Computed values

orthorhombic Nd3SbTe2 (Immm) | r2SCAN meta-GGA | bulk modulus: 60 GPa
monoclinic MnIr5(001) slab (C2/m), slab: large | RPBE | adsorption energy of H by RPBE: -0.523 eV
monoclinic ZrGeTe3 (C2/m) | r2SCAN+rVV10 | largest atomic moment: 0.27 μB | magnetisation: 0.00 T | size of the spin polarisation at Fermi level: 0.00 % | lead of parallel spins over the best other order: -12 meV per magnetic atom
BaAgSn3 (I4mm) | r2SCAN+rVV10 | elongation of the equilibrium shape: 1.1 | flatness of the equilibrium shape: 1 | share of the equilibrium shape on its main form of face: 45 % | mean surface energy of the equilibrium shape: 0.69 J/m² | formation energy of a 5 nm particle: -0.321 eV per atom | sphericity of the equilibrium shape: 0.96